DFT results

Crystal, Space group, System, Method, Remark, Result
Al5Ti4, "I4/mmm, no. 139", -, PBEsol, -, formation energy -0.37 eV/atom
SnGe2, C2/m, "(100) surface, 9.0 Å film, hydrogen-capped", PET-MAD-S 1.6 (machine-learned potential), -, surface energy relative to the bulk and H2 molecules 0.796 J/m²
Zr4LaSe8, "R-3m, no. 166", "Te_Se defect (3-fold site), sublattice concentration 1/16", r2SCAN+SOC, doubtful: it includes the strain energy of another functional's geometry, substitution energy 0.83 eV
GaAl2Ag3S6, "P31m, no. 157", -, HSE06, -, density 4.777 g/cm³; mean distance to the nearest neighbour 2.414 Å; lattice constant a 6.122 Å; lattice constant c 6.851 Å; mean distance from Al to its 6 nearest neighbours 2.420 Å; mean distance from Ga to its 6 nearest neighbours 2.460 Å